First-principles data

When Hf₂OsSi₂ (C2/m) is calculated with PET-OMat-S (machine-learned potential), the cell volume per atom is 16.7 Å3/atom. When Sc₂Ru₆C (Fm3̄m) is calculated with r2SCAN meta-GGA, the calculated VBM–CBM gap is 0.00 eV.